compound; symmetry; system; theory; remark; result
GaInO4Zn; -; primary O recoil, layered, Ga/Zn-ordered structure, axes b < a < c, bonded to 3 In and 1 Zn, 182-atom cell at 0 K, kicked along [-0.74 1 -0.52], 51° from pointing at a bonded neighbour, on a line that passes 0.7 Å from the Ga atom 3.8 Å ahead, one trajectory after a recoil of 17.2 eV; r2SCAN molecular dynamics; "may be off, as a trajectory didn't conserve energy well; may depend on the k-points and the cell's size"; "potential energy over the perfect crystal's (at 312.18 fs) 9.97 eV; potential energy over the perfect crystal's (at 469.68 fs) 8.95 eV"
MoS2; -; primary Mo recoil, 2H polytype, bonded to 6 S, 150-atom cell at 0 K, at r2SCAN+rVV10's lattice, kicked along [0.69 0.31 -1 -0.51], 31° from pointing at a bonded neighbour, on a line that passes 1.2 Å from the S atom 2.1 Å ahead, one trajectory after a recoil of 22.6 eV; r2SCAN molecular dynamics; -; "potential energy over the perfect crystal's (at 67.83 fs) 16.03 eV; potential energy over the perfect crystal's (at 101.31 fs) 15.02 eV; potential energy over the perfect crystal's (at 152.15 fs) 17.33 eV; potential energy over the perfect crystal's (at 228.12 fs) 14.69 eV; potential energy over the perfect crystal's (at 339.46 fs) 14.97 eV; potential energy over the perfect crystal's (at 509.32 fs) 12.68 eV"
BN; F-43m, no. 216; primary B recoil, bonded to 4 N, 184-atom cell at 0 K, kicked along [-1 0.15 0.55], 46° from pointing at a bonded neighbour, on a line that passes 0.7 Å from the N atom 2.9 Å ahead, one trajectory after a recoil of 97.2 eV; r2SCAN molecular dynamics; -; "potential energy over the perfect crystal's (at 2.17 fs) 9.15 eV; potential energy over the perfect crystal's (at 3.01 fs) 12.73 eV; potential energy over the perfect crystal's (at 4.45 fs) 21.77 eV; potential energy over the perfect crystal's (at 7.01 fs) 50.52 eV; potential energy over the perfect crystal's (at 10.07 fs) 29.90 eV; potential energy over the perfect crystal's (at 15.35 fs) 47.93 eV"
AlF3; -; primary Al recoil, α-AlF3 structure, bonded to 6 F, 176-atom cell at 0 K, kicked along [-0.28 1 -0.72 -0.28], 24° from pointing at a bonded neighbour, on a line that passes 0.8 Å from the F atom 1.6 Å ahead, one trajectory after a recoil of 74 eV; r2SCAN molecular dynamics; -; "potential energy over the perfect crystal's (at 35.96 fs) 33.63 eV; potential energy over the perfect crystal's (at 54.44 fs) 42.19 eV; potential energy over the perfect crystal's (at 80.94 fs) 44.40 eV; potential energy over the perfect crystal's (at 120.56 fs) 42.66 eV; potential energy over the perfect crystal's (at 180.64 fs) 37.54 eV; potential energy over the perfect crystal's (at 270.37 fs) 30.80 eV"
Sb2Te3; -; recoiling Te atom, tetradymite structure, bonded to 3 Sb, 140-atom cell at 0 K, at r2SCAN+rVV10's lattice, kicked along [0.09 0.91 -1 0.08], 16° from pointing at a bonded neighbour, on a line that passes 0.8 Å from the Sb atom 2.9 Å ahead, one trajectory after a recoil of 17.2 eV; r2SCAN molecular dynamics; -; potential energy over the perfect crystal's (at 880.59 fs) 5.06 eV